Crystal & Case & Method & Remark & Result \\
\hline
pair of bare Cu(111) and, as its reference, amorphous SiO$_2$ with 4.1 OH/nm² & initial uptake of MoCl5 after the inhibitor bis(dimethylamino)dimethylsilane (100 Pa; a full layer wherever it stays), partial pressure of the precursor: 10 Pa & transition-state theory on rev-vdW-DF2//r2SCAN+rVV10 (no better than guessing on published processes) & this method missed its lab check on sticking probabilities; first steps on ideal surfaces, not a film's selectivity; one patch of a glass that a learned potential made; the slab has a lower form; this approach missed its lab check on selectivity & log10 of the uptake rate on Cu(111) over that on SiO2 (250 °C) 9.2 \\
breaking of the Si-O bond of Si(OH)$_2$F-OH with H$_3$PO$_4$ as the aqueous etchant & explicit solvation by 3 further H2O, 1 mol dm⁻³ etchant, by an associative mechanism & ωB97M-V/SMD//B3LYP-D4 & this method missed its lab check; in ωB97M-V/SMD it lies below a neighboring minimum, so is no barrier from that side & Gibbs energy of the second transition state relative to the separated reactants (H transfer, 25 °C) 31.3 kJ/mol \\
the reaction RhCl2* + H* → RhCl* + HCl* on Al/Rh-terminated RhAl(110) & - & RPBE//rev-vdW-DF2 & this method puts whole depositions too far uphill & reaction energy (each species adsorbed separately) 1.36 eV \\
Mo(NH$_2$)Br$_4$ on β-Mo$_2$N(001) with both Mo and N atoms in the terminating layer & - & rev-vdW-DF2 & - & net Bader charge on the adsorbate -1.18 e; work function change on adsorption (one adsorbate per 1.08 nm²) 1.10 eV; highest harmonic wavenumber of the adsorbate 3398 cm-1 \\